- Li4HoEr3S8 (R-3m, #166): r2SCAN meta-GGA hull distance 0.0 meV atom⁻¹, ρ_calc 4.94 g/cm3
- cubic CsClO4 (F-43m, #216): r2SCAN meta-GGA hull distance 32 meV atom⁻¹, E_coh per atom 2.96 eV per atom, ρ_calc 3.14 g/cm3; vs experiment: CsClO4 (H0_2, Pnma): density = 3.327 g/cm³
- La2MgMoO6 (P-1, #2): r²SCAN+U B/G 2.33, longitudinal sound velocity v_L 6.09 km/s, shear-wave speed c_s 3.18 km/s, v_m 3.56 km/s, Debye temperature 455 K, minimum lattice contribution to the thermal conductivity 1.3 W m⁻¹ K⁻¹
- CsBiCdCl6 (P312, #149): r²SCAN+rVV10 shortest Cd–Cl bond length 2.64 Å, shortest Bi–Cl bond length 2.72 Å, shortest Cs–Cl bond length 3.43 Å
- Ba3RhZn3 (C2/m, #12): r2SCAN meta-GGA EFG V_zz (Rh) -4.51 ×10²¹ V/m², asymmetry parameter of the electric field gradient at Rh 0.72
- FeNbN (P4/nmm): r2SCAN meta-GGA mean Bader effective charge Q_B of Fe -0.03 e, mean Bader effective charge Q_B of Nb 1.72 e, mean Bader effective charge Q_B of N -1.69 e
- SrZnIn (C2/m, #12): r2SCAN meta-GGA G-modulus 26.5 GPa, Young modulus 65.4 GPa, Poisson's ratio ν 0.23, ρ_calc 5.58 g/cm3, bulk modulus B 40.7 GPa, universal elastic anisotropy index 0.47
- Ti2CoRh (P4/mmm, #123): r2SCAN meta-GGA free-carrier plasma energy without interband screening 3.57 eV, lowest principal unscreened plasma frequency 2.51 eV, energy of the lowest plasmon mode 13.92 eV, solar absorptance at zero transmittance 45 %, visible transmittance T_vis at a film thickness of 10 nm 27 %, hyperbolic spectral bandwidth Δ(ħω) 0.00 eV